Calculated properties

Formula & Symmetry & System & Theory & Remark & Result \\
\hline
the reaction AlCl3* + ScBr3* → AlBrCl3* + ScBr2* on Al/Sc-terminated Al3Sc(111) & - & - & harmonic transition-state theory on RPBE//rev-vdW-DF2 & only an estimate, as no saddle converged; further bonds break past the saddle & common logarithm of the rate constant of the forward reaction in s⁻¹ per site, at 200 °C and unit coverages 0.3; common logarithm of the rate constant of the forward reaction in s⁻¹ per site, at 300 °C and unit coverages 2.5; common logarithm of the rate constant of the forward reaction in s⁻¹ per site, at 400 °C and unit coverages 4.1 \\
Rh2Si & Pnma & (101) surface, outer planes as cut: Si/Rh/Rh/Si at depths of 0.0/0.4/1.2/1.5 Å, axes: 5.5 × 3.9 × 7.4 Å & optB88-vdW//rev-vdW-DF2 & not checked against measurements & vacuum work function 4.83 eV \\
amorphous In-Ga-Zn oxide (In:Ga:Zn = 1:1:4) & - & O atom (of those within 4 Å) whose 1s level changes most at an O vacancy holding one H (charge +1) & r2SCAN & such values missed their lab check; a learned potential made the glass; some sites include a lasting rearrangement of the glass & size of the quadrupole coupling C_Q of ¹⁷O (mean over the 3 sites where it's bonded to 4 Zn) 1.69 MHz \\
gaseous NiH(tmeda)Cl & - & tmeda: tetramethylethylenediamine & PW6B95-D3(BJ)//ωB97X-D3(BJ) & a ground state's spin is unsure & E$_S$ − E$_T$ 1.2 kJ/mol \\